Calculated properties

Ni<sub>2</sub>ZnGe (Fm-3m)
functional: revPBE
mean density of states in a window of roughly ±0.4 eV centred on E<sub>F</sub>: 0.502 states/eV per atom

trigonal Nb4WCN4 (P3m1, no. 156), substitutional P on the C site, 1 in 4
functional: PBEsol
mean density of states in a window of roughly ±0.4 eV centred on E<sub>F</sub>: 0.209 states/eV per atom

GeSiCSn (R3m)
functional: r2SCAN
mean density of states in a window of roughly ±0.4 eV centred on E<sub>F</sub>: 0.033 states/eV per atom

TiNb<sub>2</sub>TaC<sub>4</sub> (P2/m), W at the Ta position (W<sub>Ta</sub>), 1 in 4
functional: r2SCAN
mean density of states in a window of roughly ±0.4 eV centred on E<sub>F</sub>: 0.332 states/eV per atom

rock-salt titanium(III) nitride, P at the N position (P<sub>N</sub>), 1 in 16
functional: PW91
mean density of states in a window of roughly ±0.4 eV centred on E<sub>F</sub>: 0.426 states/eV per atom

Ni<sub>3</sub>Cu<sub>3</sub>Sn<sub>2</sub> (Pmm2)
functional: PBEsol
mean density of states in a window of roughly ±0.4 eV centred on E<sub>F</sub>: 0.523 states/eV per atom

HfTiSi<sub>4</sub> (P2<sub>1</sub>/m), neutral Si vacancy (V<sub>Si</sub>) (site 2 of 4), 24-atom cell
functional: WC
mean density of states in a window of roughly ±0.4 eV centred on E<sub>F</sub>: 0.311 states/eV per atom

CdPd<sub>7</sub>Si<sub>4</sub> (P1), close pair
functional: PBEsol
remark: doubtful: the cells may differ in a second way, such as a distortion that only some of them made, so their differences needn't come from the stated change
mean density of states in a window of roughly ±0.4 eV centred on E<sub>F</sub>: 0.275 states/eV per atom
energy change ΔE on forming the pair from isolated defects: -0.799 eV

Zr<sub>3</sub>CN<sub>2</sub> (P-1), B at the C position (B<sub>C</sub>), 1 in 4
functional: r2SCAN
mean density of states in a window of roughly ±0.4 eV centred on E<sub>F</sub>: 0.263 states/eV per atom

Co2NiSi6 (P-3m1), As substituting for Si (next to 4 Co), 16.7% As
functional: r2SCAN
mean density of states in a window of roughly ±0.4 eV centred on E<sub>F</sub>: 0.174 states/eV per atom

titanium monosilicide (Cmmm)
functional: r2SCAN
mean density of states in a window of roughly ±0.4 eV centred on E<sub>F</sub>: 0.562 states/eV per atom

NbSi2 (P3112)
functional: LDA
mean density of states in a window of roughly ±0.4 eV centred on E<sub>F</sub>: 0.321 states/eV per atom

HfZr3N4 (Cmmm), Ti substituting for Hf, 1 in 4
functional: PBEsol
mean density of states in a window of roughly ±0.4 eV centred on E<sub>F</sub>: 0.328 states/eV per atom

PtCuAl<sub>3</sub> (P3m1), Fe at the Pt position (Fe<sub>Pt</sub>), under +2% of biaxial strain in the (0001) plane, 1 in 9
functional: r2SCAN
mean density of states in a window of roughly ±0.4 eV centred on E<sub>F</sub>: 0.195 states/eV per atom

B2 LiHg, neutral Hg vacancy (V<sub>Hg</sub>), 32-atom cell
functional: r2SCAN
mean density of states in a window of roughly ±0.4 eV centred on E<sub>F</sub>: 0.307 states/eV per atom

manganese metastannate (R32)
functional: PBEsol
remark: not the ground state; doubtful
mean density of states in a window of roughly ±0.4 eV centred on E<sub>F</sub>: 0.120 states/eV per atom
spin polarisation of the electronic states near the Fermi level: 68.25 %

Zr<sub>2</sub>S<sub>3</sub>Se (P3m1), neutral Se antisite on the S site (Se<sub>S</sub>) (site 2 of 3), 24-atom cell
functional: LDA
mean density of states in a window of roughly ±0.4 eV centred on E<sub>F</sub>: 0.261 states/eV per atom

Mo3Co3SnGeSi2 (Pm)
functional: WC
mean density of states in a window of roughly ±0.4 eV centred on E<sub>F</sub>: 0.914 states/eV per atom

TaMoSe<sub>4</sub> (P-6m2), neutral Se vacancy (V<sub>Se</sub>) (next to 3 Ta), 24-atom cell
functional: PBE
mean density of states in a window of roughly ±0.4 eV centred on E<sub>F</sub>: 0.221 states/eV per atom

Tl<sub>2</sub>VCS (P-6m2)
functional: r2SCAN
mean density of states in a window of roughly ±0.4 eV centred on E<sub>F</sub>: 0.241 states/eV per atom
spin polarisation of the electronic states near the Fermi level: 50.34 %
largest atomic spin magnetic moment: 1.047 μ_B

tetragonal HfNbO4 (P-4m2, no. 115), neutral interstitial Li, 24-atom cell
functional: LDA
remark: doubtful
mean density of states in a window of roughly ±0.4 eV centred on E<sub>F</sub>: 0.583 states/eV per atom

Si<sub>2</sub>CGe (P3m1), neutral Ge vacancy (V<sub>Ge</sub>), 36-atom cell
functional: PBEsol
mean density of states in a window of roughly ±0.4 eV centred on E<sub>F</sub>: 0.177 states/eV per atom

Pd<sub>2</sub>Pt<sub>2</sub>GeSi<sub>3</sub> (Pm), neutral Pd vacancy (V<sub>Pd</sub>) (next to 2 Ge, 4 Pt and 4 Si), 32-atom cell
functional: r2SCAN
mean density of states in a window of roughly ±0.4 eV centred on E<sub>F</sub>: 0.264 states/eV per atom

AlB2-type YB2 (P6/mmm), under -1% of biaxial strain in the (0001) plane
functional: LDA
mean density of states in a window of roughly ±0.4 eV centred on E<sub>F</sub>: 0.352 states/eV per atom

NbW<sub>3</sub>S<sub>4</sub>Se<sub>4</sub> (Pm), neutral S antisite on the Se site (S<sub>Se</sub>) (site 1 of 4), 24-atom cell
functional: PBE+D3(BJ)
remark: doubtful
mean density of states in a window of roughly ±0.4 eV centred on E<sub>F</sub>: 0.252 states/eV per atom

TiAl2 (Cmmm), Ta substituting for Ti, 1 in 12
functional: r2SCAN+SOC
mean density of states in a window of roughly ±0.4 eV centred on E<sub>F</sub>: 0.420 states/eV per atom

Sc<sub>2</sub>Ta<sub>2</sub>AlGa<sub>3</sub>Si<sub>4</sub> (C2)
functional: PBE
mean density of states in a window of roughly ±0.4 eV centred on E<sub>F</sub>: 0.645 states/eV per atom
energy relative to the composition-weighted average of ScTaGa<sub>2</sub>Si<sub>2</sub> and ScTaAl<sub>2</sub>Si<sub>2</sub> in their C2 forms: 0.897 meV per atom

NbMo3Se8 (P-6m2), Sb substituting for Nb, 1 in 4
functional: GFN1-xTB (tight binding)
mean density of states in a window of roughly ±0.4 eV centred on E<sub>F</sub>: 0.260 states/eV per atom

TiIrO4 (Cmmm), In substituting for Ir, 1 in 4
functional: PBE
mean density of states in a window of roughly ±0.4 eV centred on E<sub>F</sub>: 0.360 states/eV per atom

TiRuO4 (Cmmm)
functional: PBE
mean density of states in a window of roughly ±0.4 eV centred on E<sub>F</sub>: 0.534 states/eV per atom
spin polarisation of the electronic states near the Fermi level: -38.38 %

Sc<sub>2</sub>BC<sub>2</sub> (I4/mmm), Ti at the Sc position (Ti<sub>Sc</sub>), 1 in 10
functional: r2SCAN+rVV10
mean density of states in a window of roughly ±0.4 eV centred on E<sub>F</sub>: 0.328 states/eV per atom

Pt<sub>3</sub>PdSi<sub>2</sub> (Amm2), neutral Pd vacancy (V<sub>Pd</sub>) (site 1 of 2), 36-atom cell
functional: PBEsol
mean density of states in a window of roughly ±0.4 eV centred on E<sub>F</sub>: 0.195 states/eV per atom